compound  symmetry  case  functional  remark  result
ScAl7N8  Cm  interstitial As, an ordered alloy  hybrid DFT (HSE06)  a lower state may be missing; not converged with the cell's size; this method missed its lab check on levels  emission width at 300 K (hole capture at charge -1) 0.54 eV
3C-silicon carbide  F-43m, #216  boron substitutional on silicon (B_Si)  hybrid DFT (HSE06)  not checked against measurements  emission width at 300 K (electron capture at charge 0) 0.62 eV
InAl7N8  Cm, #8  lithium substitutional on indium (Li_In), chemically ordered alloy  hybrid DFT (HSE06)  -  emission width at 300 K (electron capture at charge -1) 0.61 eV
In3AlAs4  P-43m, #215  rhodium substitutional on indium (Rh_In), chemically ordered alloy  DD-RSH-CAM  -  emission width at 300 K (hole capture at charge -1) 0.21 eV
MgZnO2  Pmc21, #26  palladium substitutional on magnesium (Pd_Mg), chemically ordered alloy  hybrid DFT (HSE06)  -  emission width at 300 K (electron capture at charge +1) 0.62 eV
GaAl3P4  P-43m, #215  ruthenium substitutional on gallium (Ru_Ga), chemically ordered alloy  DD-RSH-CAM  -  emission width at 300 K (electron capture at charge +1) 0.29 eV
wurtzite cadmium selenide  -  bismuth substitutional on selenium (Bi_Se)  hybrid DFT (HSE06)  not checked against measurements  emission width at 300 K (hole capture at charge -1) 0.31 eV
ferroelectric LiTaO3  R3c  Ni on Li's site  DD-RSH-CAM  this method missed its lab check on levels  emission width at 300 K (electron capture at charge +2) 0.73 eV
zircon-type ZrSiO4  -  boron substitutional on oxygen (B_O)  hybrid DFT (HSE06)  a charge may not be stable  emission width at 300 K (hole capture at charge +2) 0.95 eV
MgZn7Se8  F-43m, #216  carbon interstitial defect (C_i), chemically ordered alloy  DD-RSH-CAM  a lower state may be missing; this method missed its lab check on levels  emission width at 300 K (electron capture at charge +1) 0.45 eV
InAl3As4  P-43m  Mo on Al's site, an ordered alloy  DD-RSH-CAM  -  emission width at 300 K (electron capture at charge +1) 0.26 eV
HfZrO4 (HZO)  P21, #4  potassium substitutional on zirconium (K_Zr), chemically ordered alloy  hybrid DFT (HSE06)  a charge may not be stable  emission width at 300 K (electron capture at charge -2) 0.83 eV
Al7BN8  Cm, #8  chromium substitutional on aluminum (Cr_Al), atomically ordered alloy, substitution at the 4b Wyckoff site, 4 neighbouring N atoms, average site–N distance 1.90 Å  DD-RSH-CAM  this method missed its lab check on levels  emission width at 300 K (electron capture at charge +1) 0.85 eV
Ga3AlP4  P-43m, #215  carbon interstitial defect (C_i), chemically ordered alloy  DD-RSH-CAM  a lower state may be missing; this method missed its lab check on levels  emission width at 300 K (hole capture at charge -1) 0.37 eV